Computed values

Crystal  Symmetry  Functional  Result
intermetallic Hf₃TaPbBi₃  R3  DFT-r2SCAN  density 13.90 g/cm³; energy above competing phases 162 meV/atom; cohesive energy 4.62 eV/atom; states at Fermi level 0.37 per eV per atom
BeMo₂O₄ (beryllium molybdenum oxide)  Fd3̄m  r²SCAN+U  density 5.82 g/cm³